Computed values

Formula & Symmetry & System & Theory & Result & experiment \\
\hline
KLuCo2O5 & P4/mmm & - & r2SCAN+U & enthalpy of formation -2.03 eV/atom & - \\
HoAl3 & P63/mmc & - & PBE & enthalpy of formation -0.42 eV/atom & - \\
FeO(OH) & Imm2 & - & HSE06 & calculated band-gap energy 3.82 eV & - \\
KTlO2 & R-3m & - & PBE & enthalpy of formation -1.01 eV/atom & - \\
PbSnO3 & R-3 & - & r2SCAN+rVV10 & density ρ 7.58 g/cm³; atomisation energy per atom 4.69 eV/atom & PbSnO3 (phase not stated): density = 8.1 g/cm³ \\
Na2WTcO6 & P21/c & - & r2SCAN+rVV10 & density ρ 6.30 g/cm³; formation energy ΔEcp relative to the most competing phases 26 meV per atom; atomisation energy per atom 5.58 eV/atom; Fermi-level density of states 0.11 per eV per atom & - \\
CSCl6 & P-1 & - & r2SCAN+D4 & enthalpy of formation -0.22 eV/atom & - \\
Ni2CoGa & I4/mmm & - & r2SCAN & enthalpy of formation -0.18 eV/atom & - \\
TiW4C5 & R3m & - & r2SCAN & mean atomic volume 10.2 Å³ per atom & - \\
Ba3Rh5Ir & P-3m1 & - & r2SCAN & mean atomic volume 20.3 Å³ per atom & - \\
Tl3WO3F3 & R-3 & - & r2SCAN+rVV10 & density ρ 8.40 g/cm³; formation energy ΔEcp relative to the most competing phases 9 meV per atom; atomisation energy per atom 4.75 eV/atom & - \\
Hf2S & P6_3/mmc & non-spin-polarized & r2SCAN+rVV10 & enthalpy of formation -1.20 eV/atom & - \\
Li2MnF4 & R3m & - & PBE & calculated smallest direct gap 2.42 eV & - \\
CdSb2O6 & P-31m & - & r2SCAN & enthalpy of formation -1.54 eV/atom & - \\
HgIr2O6 & C2/m & - & r2SCAN & mean atomic volume 12.7 Å³ per atom & - \\
KPd2H2 & P4/mbm & - & the learned potential PET-MAD, at its own relaxed structure and not DFT's & V0 (MLIP-relaxed structure) 17.29 Å³ per atom; MLIP formation energy (MLIP-relaxed structures) -0.136 eV/atom; formation energy with respect to competing phases, with relaxations and energies from the same ML interatomic potential 119 meV per atom & - \\
PtCOCl2 & P-1 & - & r2SCAN+rVV10 & total magnetic moment per atom 0.00 Bohr magnetons per atom & - \\
Ba5Nb4S15 & P6_3/mmc & - & HSEsol & total magnetic moment per atom 0.00 Bohr magnetons per atom & - \\
NiAs-type MoN & P63/mmc & - & PBEsol, harmonic & lowest Γ-point optical phonon frequency (PBEsol, negative if imaginary) 159 cm^-1; PBEsol maximum zone-center phonon frequency without the nonanalytic term 637 cm^-1; PBEsol-calculated frequency of the lowest-lying cell-doubling phonon (negative for an unstable mode) -159 cm^-1; most negative imaginary-mode wavenumber calculated with the PBEsol functional (0 if none) -159 cm^-1; maximum lattice vibrational frequency at the PBEsol level 637 cm^-1 & - \\
NaCrTe & P4/nmm & - & r2SCAN & total magnetic moment per atom 0.00 Bohr magnetons per atom & - \\
CsSb(PO4)2 & P-3 & - & r2SCAN+rVV10 & density ρ 4.03 g/cm³; formation energy ΔEcp relative to the most competing phases -32 meV per atom; atomisation energy per atom 5.02 eV/atom & - \\
MgCu & Pm-3m & - & r2SCAN+rVV10 & upper band edge of the filled d manifold -2.62 eV & - \\
Sr2NiAl2O7 & P-42_1m & - & r2SCAN & enthalpy of formation -2.58 eV/atom & - \\
KFeOF2 & Cm & - & r2SCAN+U & enthalpy of formation -2.48 eV/atom & - \\